Relaxed structures from a DFT study of these cases:
- a 2-atom Ag cluster on monolayer MoSe2
- a single Ag adatom on monolayer MoSe2
- a 3-atom Ag cluster on monolayer MoSe2
- a 4-atom Ag cluster on monolayer MoSe2
- a 5-atom Ag cluster on monolayer MoSe2
- a 6-atom Ag cluster on monolayer MoSe2

They can include metastable forms and reference structures, such as a clean host or a free molecule. Learned potentials proposed many of the starting structures, and made any amorphous part.

A slab (Ag5Mo16Se32, net moment 1 μB), relaxed in r2SCAN+rVV10:
53
Lattice="13.2152 0 0 6.6076 11.4447 0 0 0 21.8" pbc="T T F"
Se 1.649 0.948 2
Se 4.955 0.943 1.975
Se 8.267 0.957 1.994
Se 11.569 0.957 2.006
Se 3.301 3.813 1.993
Se 6.62 3.82 2
Se 9.914 3.812 2.01
Se 13.208 3.816 1.999
Se 4.967 6.684 2.001
Se 8.252 6.672 2.018
Se 11.556 6.672 2.004
Se 14.857 6.68 1.975
Se 6.606 9.541 2.011
Se 9.904 9.534 2.004
Se 13.212 9.535 1.985
Se 16.526 9.541 1.994
Mo 4.973 2.841 3.632
Mo 14.854 2.854 3.65
Mo 16.51 5.748 3.632
Mo 14.866 8.587 3.638
Mo 13.218 11.442 3.638
Mo 0 0.001 3.667
Mo 3.31 0.005 3.653
Mo 9.915 0.002 3.654
Mo 8.264 2.854 3.663
Mo 11.564 2.861 3.666
Mo 6.595 5.714 3.671
Mo 9.91 5.717 3.669
Mo 13.223 5.725 3.653
Mo 8.254 8.585 3.669
Mo 11.565 8.585 3.655
Mo 18.168 8.591 3.664
Se 8.259 0.943 5.313
Se 1.67 0.964 5.332
Se 4.962 0.953 5.305
Se 11.558 0.951 5.325
Se 3.304 3.815 5.301
Se 6.597 3.792 5.325
Se 9.912 3.811 5.326
Se 13.233 3.826 5.332
Se 4.932 6.678 5.325
Se 8.256 6.674 5.325
Se 11.569 6.68 5.317
Se 14.869 6.681 5.306
Se 6.605 9.54 5.327
Se 9.917 9.54 5.317
Se 13.22 9.54 5.305
Se 16.509 9.542 5.314
Ag 3.053 1.92 7.594
Ag 14.749 4.581 7.607
Ag 5.396 3.328 7.722
Ag 3.967 5.832 7.707
Ag 3.385 3.859 9.441

A slab (Ag5Mo16Se32, net moment 0.6 μB), relaxed in PBEsol:
53
Lattice="13.0708 0 0 6.5354 11.3196 0 0 0 21.5617" pbc="T T F"
Se 1.632 0.925 1.94
Se 4.904 0.925 1.94
Se 3.268 3.779 1.922
Se 6.535 3.779 1.933
Se 13.074 3.78 1.934
Se 8.173 0.939 1.956
Se 11.432 0.938 1.955
Se 9.804 3.78 1.954
Se 4.906 6.614 1.954
Se 8.173 6.607 1.961
Se 11.433 6.607 1.963
Se 14.699 6.614 1.955
Se 6.539 9.433 1.966
Se 9.802 9.422 1.966
Se 13.067 9.434 1.967
Se 16.339 9.444 1.969
Mo 6.535 0.007 3.623
Mo 9.803 0.011 3.634
Mo 13.07 0.006 3.622
Mo 1.646 2.821 3.584
Mo 4.892 2.821 3.584
Mo 8.155 2.828 3.603
Mo 11.453 2.828 3.603
Mo 3.268 5.656 3.604
Mo 6.538 5.656 3.611
Mo 9.802 5.665 3.628
Mo 13.068 5.655 3.613
Mo 8.168 8.489 3.633
Mo 11.437 8.49 3.634
Mo 14.704 8.497 3.627
Mo 17.973 8.496 3.627
Mo 9.803 11.318 3.613
Se 1.639 0.953 5.274
Se 4.896 0.954 5.276
Se 8.154 0.968 5.302
Se 11.45 0.966 5.3
Se 13.097 3.748 5.259
Se 3.269 3.765 5.256
Se 6.511 3.751 5.261
Se 9.805 3.758 5.284
Se 4.896 6.596 5.274
Se 8.163 6.585 5.305
Se 11.44 6.589 5.303
Se 14.711 6.597 5.275
Se 6.532 9.442 5.292
Se 9.802 9.444 5.291
Se 13.074 9.442 5.292
Se 16.339 9.436 5.295
Ag 7.513 2.739 7.631
Ag 8.387 5.279 7.647
Ag 12.217 2.931 7.688
Ag 11.137 5.387 7.666
Ag 9.835 3.31 8.812

A slab (Ag5Mo16Se32, net moment 0.6 μB), relaxed in rev-vdW-DF2:
53
Lattice="13.2148 0 0 6.6074 11.4444 0 0 0 21.7994" pbc="T T F"
Se 1.654 0.939 1.973
Se 4.954 0.939 1.974
Se 11.556 0.949 1.985
Se 8.266 0.951 1.987
Se 3.305 3.821 1.959
Se 6.606 3.82 1.968
Se 9.91 3.82 1.984
Se 13.218 3.821 1.967
Se 4.959 6.682 1.987
Se 8.26 6.678 1.989
Se 11.562 6.678 1.991
Se 14.862 6.682 1.988
Se 6.608 9.536 1.993
Se 9.911 9.533 1.992
Se 13.213 9.538 1.994
Se 16.519 9.548 1.999
Mo 1.663 2.853 3.629
Mo 4.946 2.853 3.629
Mo 8.245 2.858 3.648
Mo 11.578 2.858 3.644
Mo 6.608 0.006 3.66
Mo 9.911 0.009 3.674
Mo 13.214 0.005 3.658
Mo 3.304 5.718 3.651
Mo 6.61 5.72 3.653
Mo 9.91 5.729 3.666
Mo 13.212 5.719 3.656
Mo 8.259 8.585 3.666
Mo 11.562 8.587 3.666
Mo 14.866 8.588 3.665
Mo 18.171 8.588 3.666
Mo 9.911 11.442 3.657
Se 1.653 0.96 5.325
Se 4.954 0.961 5.327
Se 8.245 0.972 5.349
Se 11.576 0.972 5.345
Se 3.305 3.806 5.314
Se 6.585 3.796 5.31
Se 9.914 3.803 5.326
Se 13.238 3.793 5.307
Se 4.952 6.671 5.329
Se 8.256 6.666 5.349
Se 11.563 6.669 5.347
Se 14.871 6.672 5.329
Se 6.606 9.545 5.338
Se 9.91 9.542 5.34
Se 13.217 9.545 5.339
Se 16.518 9.537 5.344
Ag 7.558 2.805 7.812
Ag 8.474 5.374 7.793
Ag 11.271 5.49 7.811
Ag 12.409 3.017 7.872
Ag 9.953 3.362 8.944

A slab (Ag5Mo16Se32, net moment 0.7 μB), relaxed in PBEsol:
53
Lattice="13.0708 0 0 6.5354 11.3196 0 0 0 21.5617" pbc="T T F"
Se 1.622 0.946 1.942
Se 4.904 0.942 1.927
Se 3.259 3.782 1.942
Se 6.54 3.776 1.94
Se 9.804 9.431 1.938
Se 13.083 9.427 1.947
Se 8.18 0.94 1.951
Se 11.439 0.948 1.961
Se 9.805 3.777 1.955
Se 13.059 3.778 1.955
Se 4.901 6.608 1.965
Se 8.171 6.603 1.962
Se 11.434 6.596 1.952
Se 14.703 6.599 1.961
Se 6.525 9.432 1.964
Se 16.354 9.424 1.972
Mo 3.27 0.011 3.591
Mo 6.533 0.001 3.605
Mo 9.809 0 3.625
Mo 13.073 0.007 3.622
Mo 4.893 2.824 3.589
Mo 8.172 2.83 3.61
Mo 11.433 2.833 3.624
Mo 14.698 2.833 3.606
Mo 3.265 5.655 3.621
Mo 6.529 5.653 3.618
Mo 9.809 5.656 3.626
Mo 13.065 5.66 3.623
Mo 4.912 8.479 3.644
Mo 8.171 8.502 3.613
Mo 11.442 8.486 3.603
Mo 14.708 8.485 3.624
Se 4.898 0.947 5.263
Se 8.163 0.942 5.278
Se 11.439 0.949 5.289
Se 1.643 0.955 5.273
Se 3.263 3.76 5.272
Se 6.527 3.757 5.262
Se 9.783 3.777 5.306
Se 13.073 3.772 5.284
Se 4.904 6.581 5.309
Se 8.175 6.605 5.298
Se 11.427 6.619 5.298
Se 14.7 6.598 5.288
Se 6.549 9.439 5.3
Se 9.819 9.443 5.252
Se 13.069 9.438 5.275
Se 16.336 9.434 5.292
Ag 8.009 4.332 7.526
Ag 9.911 8.23 7.631
Ag 6.032 6.16 7.698
Ag 7.254 8.621 7.703
Ag 8.379 6.536 8.99

A slab (Ag5Mo16Se32, net moment 0.7 μB), relaxed in rev-vdW-DF2:
53
Lattice="13.2148 0 0 6.6074 11.4444 0 0 0 21.7994" pbc="T T F"
Se 1.644 0.953 1.974
Se 4.958 0.952 1.965
Se 8.266 0.954 1.984
Se 11.564 0.96 1.989
Se 3.298 3.821 1.973
Se 6.614 3.818 1.976
Se 9.911 3.818 1.986
Se 13.204 3.817 1.983
Se 4.957 6.679 1.992
Se 8.26 6.678 1.994
Se 11.56 6.672 1.982
Se 14.865 6.672 1.986
Se 6.598 9.536 1.992
Se 9.914 9.534 1.973
Se 13.222 9.532 1.982
Se 16.53 9.53 1.997
Mo 3.307 0.008 3.638
Mo 6.605 0.001 3.649
Mo 4.949 2.855 3.634
Mo 14.861 2.863 3.646
Mo 11.569 8.577 3.65
Mo 9.916 0.002 3.661
Mo 13.214 0.007 3.658
Mo 8.264 2.862 3.656
Mo 11.558 2.865 3.663
Mo 3.3 5.718 3.657
Mo 6.603 5.719 3.662
Mo 9.916 5.718 3.665
Mo 13.211 5.721 3.658
Mo 4.963 8.573 3.676
Mo 8.26 8.596 3.656
Mo 14.869 8.578 3.66
Se 1.658 0.963 5.324
Se 4.953 0.957 5.319
Se 8.256 0.951 5.33
Se 11.562 0.959 5.338
Se 3.299 3.805 5.322
Se 6.601 3.801 5.314
Se 13.218 3.814 5.331
Se 4.954 6.658 5.349
Se 11.563 6.681 5.34
Se 14.862 6.672 5.334
Se 6.612 9.545 5.337
Se 9.927 9.545 5.305
Se 13.216 9.539 5.327
Se 16.515 9.538 5.338
Se 9.896 3.822 5.354
Se 8.266 6.681 5.35
Ag 8.012 4.408 7.731
Ag 6.002 6.256 7.888
Ag 7.109 8.833 7.902
Ag 9.829 8.777 7.936
Ag 8.448 6.742 9.047

A slab (Ag6Mo16Se32), relaxed in r2SCAN+rVV10:
54
Lattice="13.2152 0 0 6.6076 11.4447 0 0 0 21.8" pbc="T T F"
Se 1.649 0.95 1.99
Se 11.553 0.948 2.007
Se 4.959 0.95 1.997
Se 8.264 0.951 2.012
Se 3.306 3.816 1.987
Se 6.614 3.817 1.996
Se 9.907 3.818 2
Se 13.211 3.814 1.989
Se 4.961 6.681 1.996
Se 8.263 6.678 1.996
Se 11.56 6.682 2
Se 14.866 6.681 1.997
Se 6.608 9.532 2
Se 9.914 9.531 2
Se 13.217 9.538 2.005
Se 16.518 9.542 2.012
Mo 1.652 2.861 3.647
Mo 4.957 2.87 3.645
Mo 3.312 5.719 3.645
Mo 13.207 5.717 3.647
Mo 9.903 11.44 3.648
Mo 8.259 2.866 3.662
Mo 11.561 2.869 3.651
Mo 6.613 5.725 3.653
Mo 9.909 5.726 3.657
Mo 4.959 8.581 3.662
Mo 8.262 8.58 3.657
Mo 11.565 8.585 3.666
Mo 14.865 8.586 3.661
Mo 6.614 11.439 3.651
Mo 13.216 11.441 3.661
Mo 16.514 11.441 3.676
Se 1.652 0.957 5.311
Se 4.942 0.959 5.29
Se 8.248 0.964 5.335
Se 11.577 0.962 5.304
Se 3.302 3.814 5.308
Se 6.604 3.822 5.316
Se 9.913 3.821 5.319
Se 13.218 3.813 5.311
Se 4.96 6.67 5.316
Se 8.26 6.676 5.318
Se 11.564 6.674 5.32
Se 14.864 6.662 5.29
Se 6.613 9.536 5.32
Se 9.91 9.539 5.32
Se 13.211 9.534 5.344
Se 16.523 9.522 5.335
Ag 5.508 0.251 7.802
Ag 14.537 7.496 7.804
Ag 10.814 0.509 7.878
Ag 8.152 0.554 8.174
Ag 16.125 9.63 8.184
Ag 13.49 9.691 8.902

A slab (Ag6Mo16Se32), relaxed in r2SCAN+rVV10:
54
Lattice="13.2152 0 0 6.6076 11.4447 0 0 0 21.8" pbc="T T F"
Se 4.954 0.945 1.997
Se 8.262 0.95 2.003
Se 1.652 0.951 2.01
Se 11.565 0.955 2.012
Se 3.295 3.809 1.981
Se 6.612 3.808 1.977
Se 9.917 3.814 2.002
Se 13.213 3.817 2.01
Se 4.952 6.683 1.976
Se 8.265 6.679 1.986
Se 11.565 6.682 2.009
Se 14.858 6.679 1.997
Se 6.609 9.543 2.002
Se 9.917 9.536 2.009
Se 13.212 9.536 2.013
Se 16.517 9.541 2.003
Mo 4.954 2.871 3.632
Mo 3.311 5.716 3.632
Mo 6.599 5.717 3.625
Mo 0.002 -0.001 3.668
Mo 6.609 0.005 3.661
Mo 9.912 0 3.666
Mo 1.656 2.863 3.661
Mo 8.257 2.863 3.652
Mo 11.564 2.863 3.668
Mo 9.906 5.722 3.653
Mo 13.214 5.723 3.665
Mo 4.956 8.581 3.652
Mo 8.257 8.579 3.653
Mo 11.562 8.583 3.682
Mo 14.873 8.582 3.661
Mo 9.912 11.443 3.665
Se 1.655 0.956 5.327
Se 4.956 0.975 5.302
Se 8.261 0.962 5.323
Se 11.563 0.954 5.324
Se 3.313 3.82 5.305
Se 6.601 3.821 5.298
Se 9.905 3.817 5.32
Se 13.219 3.816 5.327
Se 4.958 6.668 5.298
Se 8.239 6.664 5.289
Se 11.555 6.666 5.335
Se 14.886 6.666 5.302
Se 6.606 9.53 5.32
Se 9.899 9.535 5.334
Se 13.228 9.544 5.324
Se 16.527 9.534 5.322
Ag 4.634 0.032 7.808
Ag 13.911 6.862 7.808
Ag 8.897 7.042 7.834
Ag 12.697 9.239 8.059
Ag 11.411 6.925 8.729
Ag 10.05 9.278 8.729

A slab (Ag6Mo16Se32), relaxed in r2SCAN+rVV10:
54
Lattice="13.2152 0 0 6.6076 11.4447 0 0 0 21.8" pbc="T T F"
Se 1.652 0.948 1.993
Se 4.954 0.952 1.989
Se 8.259 0.954 1.997
Se 11.559 0.959 2.009
Se 3.304 3.814 1.986
Se 6.608 3.817 1.989
Se 9.913 3.819 2.004
Se 13.211 3.808 1.998
Se 4.961 6.679 1.993
Se 8.266 6.678 1.998
Se 11.567 6.674 2.012
Se 14.871 6.681 1.998
Se 6.606 9.538 2.003
Se 9.912 9.531 1.998
Se 13.212 9.535 2.004
Se 16.513 9.538 2.008
Mo 3.305 0.001 3.648
Mo 1.661 2.854 3.646
Mo 4.955 2.862 3.644
Mo 8.251 2.863 3.65
Mo 3.315 5.718 3.646
Mo 6.608 5.721 3.648
Mo 0.002 0.002 3.659
Mo 6.602 0.008 3.65
Mo 9.906 0.003 3.663
Mo 11.558 2.867 3.665
Mo 9.906 5.721 3.665
Mo 13.231 5.713 3.655
Mo 4.955 8.581 3.66
Mo 8.26 8.582 3.657
Mo 11.562 8.589 3.665
Mo 14.86 8.585 3.664
Se 1.658 0.953 5.312
Se 4.952 0.962 5.31
Se 8.252 0.959 5.314
Se 11.563 0.953 5.321
Se 3.312 3.81 5.307
Se 6.599 3.814 5.31
Se 9.891 3.818 5.324
Se 13.229 3.805 5.307
Se 4.96 6.671 5.312
Se 8.258 6.679 5.322
Se 11.574 6.671 5.342
Se 14.883 6.668 5.307
Se 6.606 9.538 5.318
Se 9.906 9.535 5.322
Se 16.519 9.538 5.321
Se 13.203 9.553 5.322
Ag 9.854 7.747 7.68
Ag 10.057 4.981 7.838
Ag 12.732 4.403 7.886
Ag 14.15 6.745 7.897
Ag 12.397 8.845 7.852
Ag 11.781 6.573 9.172

A slab (Ag6Mo16Se32), relaxed in PBEsol:
54
Lattice="13.0708 0 0 6.5354 11.3196 0 0 0 21.5617" pbc="T T F"
Se 1.63 0.939 1.94
Se 3.271 3.775 1.938
Se 6.544 3.771 1.947
Se 13.065 3.772 1.94
Se 4.904 6.611 1.947
Se 8.171 6.604 1.941
Se 11.436 6.613 1.95
Se 9.811 9.428 1.95
Se 4.912 0.937 1.954
Se 8.174 0.935 1.976
Se 11.42 0.933 1.966
Se 9.797 3.772 1.951
Se 14.704 6.615 1.954
Se 6.531 9.428 1.951
Se 13.077 9.437 1.968
Se 16.334 9.441 1.976
Mo 1.633 2.83 3.602
Mo 4.902 2.839 3.604
Mo 8.169 2.834 3.624
Mo 11.435 2.838 3.61
Mo 3.275 5.656 3.604
Mo 6.54 5.663 3.605
Mo 9.801 5.665 3.608
Mo 13.063 5.655 3.605
Mo 4.905 8.488 3.624
Mo 8.172 8.485 3.608
Mo 11.44 8.492 3.627
Mo 14.702 8.493 3.633
Mo 6.542 11.314 3.61
Mo 9.795 11.316 3.605
Mo 13.072 11.316 3.634
Mo 16.332 11.316 3.65
Se 1.635 0.948 5.272
Se 4.882 0.949 5.261
Se 8.157 0.959 5.315
Se 11.457 0.955 5.274
Se 3.265 3.772 5.27
Se 6.531 3.785 5.278
Se 9.806 3.785 5.281
Se 13.075 3.772 5.272
Se 4.909 6.594 5.278
Se 8.17 6.604 5.275
Se 11.435 6.598 5.281
Se 14.7 6.583 5.26
Se 6.547 9.43 5.281
Se 9.798 9.434 5.281
Se 13.062 9.428 5.323
Se 16.346 9.414 5.315
Ag 5.423 0.245 7.741
Ag 14.362 7.397 7.742
Ag 10.691 0.502 7.796
Ag 8.046 0.546 8.1
Ag 15.938 9.514 8.109
Ag 13.331 9.58 8.84

A slab (Ag6Mo16Se32), relaxed in rev-vdW-DF2:
54
Lattice="13.2148 0 0 6.6074 11.4444 0 0 0 21.7994" pbc="T T F"
Se 11.553 0.948 1.991
Se 1.65 0.95 1.974
Se 4.958 0.95 1.982
Se 8.264 0.95 1.998
Se 3.305 3.816 1.972
Se 6.613 3.819 1.98
Se 9.907 3.821 1.984
Se 13.211 3.815 1.974
Se 4.961 6.679 1.98
Se 8.264 6.679 1.983
Se 11.557 6.679 1.984
Se 14.865 6.68 1.982
Se 6.612 9.53 1.984
Se 9.91 9.531 1.984
Se 13.216 9.538 1.99
Se 16.517 9.543 1.998
Mo 1.652 2.861 3.647
Mo 4.956 2.87 3.645
Mo 11.561 2.87 3.65
Mo 3.312 5.718 3.646
Mo 13.207 5.717 3.648
Mo 9.903 11.44 3.649
Mo 8.259 2.866 3.66
Mo 6.613 5.726 3.655
Mo 9.909 5.726 3.66
Mo 4.959 8.581 3.66
Mo 8.261 8.579 3.662
Mo 11.565 8.584 3.662
Mo 14.864 8.585 3.662
Mo 6.614 11.439 3.65
Mo 13.215 11.441 3.662
Mo 16.514 11.441 3.678
Se 1.651 0.956 5.326
Se 4.944 0.958 5.307
Se 11.578 0.962 5.319
Se 3.303 3.814 5.323
Se 6.605 3.82 5.33
Se 9.912 3.818 5.334
Se 13.217 3.813 5.326
Se 4.959 6.672 5.33
Se 8.259 6.675 5.335
Se 11.565 6.677 5.334
Se 14.864 6.663 5.307
Se 6.61 9.537 5.334
Se 9.913 9.538 5.335
Se 8.248 0.963 5.35
Se 13.21 9.534 5.355
Se 16.521 9.522 5.35
Ag 5.466 0.293 7.896
Ag 10.831 0.521 7.943
Ag 14.55 7.443 7.897
Ag 8.139 0.566 8.239
Ag 16.127 9.617 8.247
Ag 13.456 9.674 8.949

A slab (Ag6Mo16Se32), relaxed in PBEsol:
54
Lattice="13.0708 0 0 6.5354 11.3196 0 0 0 21.5617" pbc="T T F"
Se 1.635 0.937 1.945
Se 4.899 0.939 1.94
Se 8.168 0.944 1.948
Se 3.265 3.774 1.937
Se 6.537 3.777 1.939
Se 4.907 6.605 1.944
Se 11.433 0.952 1.96
Se 9.806 3.779 1.961
Se 13.065 3.768 1.956
Se 8.178 6.604 1.953
Se 11.442 6.601 1.972
Se 14.706 6.61 1.956
Se 6.534 9.434 1.952
Se 9.806 9.425 1.954
Se 13.067 9.428 1.961
Se 16.329 9.432 1.96
Mo 0.002 0.002 3.616
Mo 3.269 0 3.608
Mo 6.529 0.008 3.609
Mo 9.798 0.003 3.619
Mo 1.642 2.822 3.606
Mo 4.901 2.83 3.598
Mo 8.159 2.832 3.609
Mo 11.431 2.836 3.629
Mo 3.279 5.656 3.605
Mo 6.537 5.658 3.606
Mo 9.799 5.66 3.63
Mo 13.087 5.65 3.622
Mo 4.901 8.487 3.615
Mo 8.169 8.489 3.615
Mo 11.435 8.494 3.631
Mo 14.697 8.492 3.628
Se 1.64 0.941 5.277
Se 8.162 0.948 5.277
Se 11.436 0.938 5.285
Se 4.899 0.955 5.273
Se 3.279 3.767 5.27
Se 6.524 3.771 5.272
Se 9.779 3.778 5.294
Se 13.086 3.762 5.278
Se 4.908 6.599 5.275
Se 8.168 6.609 5.291
Se 11.448 6.597 5.318
Se 14.724 6.595 5.277
Se 6.532 9.434 5.28
Se 9.796 9.428 5.292
Se 16.343 9.436 5.284
Se 13.057 9.452 5.293
Ag 9.741 7.655 7.595
Ag 12.609 4.344 7.815
Ag 9.949 4.907 7.76
Ag 14.007 6.675 7.821
Ag 12.261 8.757 7.774
Ag 11.654 6.498 9.102

A slab (Ag6Mo16Se32), relaxed in rev-vdW-DF2:
54
Lattice="13.2148 0 0 6.6074 11.4444 0 0 0 21.7994" pbc="T T F"
Se 1.652 0.947 1.977
Se 4.954 0.952 1.974
Se 8.259 0.954 1.983
Se 11.558 0.96 1.993
Se 3.305 3.814 1.97
Se 6.609 3.816 1.973
Se 9.913 3.82 1.989
Se 13.21 3.809 1.984
Se 4.961 6.68 1.976
Se 8.267 6.677 1.981
Se 11.567 6.674 1.999
Se 14.869 6.682 1.983
Se 6.605 9.539 1.986
Se 9.914 9.53 1.982
Se 13.211 9.534 1.989
Se 16.512 9.539 1.993
Mo 3.305 -0.001 3.648
Mo 1.66 2.853 3.645
Mo 4.955 2.861 3.643
Mo 3.315 5.718 3.644
Mo 6.609 5.721 3.646
Mo 0.001 0.002 3.659
Mo 6.602 0.007 3.651
Mo 9.906 0.003 3.664
Mo 8.251 2.863 3.651
Mo 11.557 2.867 3.666
Mo 9.906 5.723 3.667
Mo 13.23 5.713 3.657
Mo 4.955 8.581 3.658
Mo 8.259 8.582 3.654
Mo 11.561 8.588 3.667
Mo 14.86 8.585 3.664
Se 1.658 0.952 5.327
Se 4.952 0.961 5.325
Se 8.252 0.959 5.331
Se 11.563 0.952 5.338
Se 3.311 3.811 5.322
Se 6.599 3.815 5.325
Se 9.891 3.821 5.341
Se 13.229 3.805 5.321
Se 4.961 6.671 5.327
Se 8.258 6.682 5.335
Se 14.883 6.668 5.32
Se 6.606 9.538 5.332
Se 9.904 9.533 5.336
Se 16.519 9.537 5.337
Se 13.201 9.551 5.339
Se 11.573 6.67 5.359
Ag 9.885 7.71 7.757
Ag 10.095 4.911 7.94
Ag 12.446 8.848 7.944
Ag 12.807 4.349 7.967
Ag 14.226 6.728 7.969
Ag 11.84 6.539 9.253
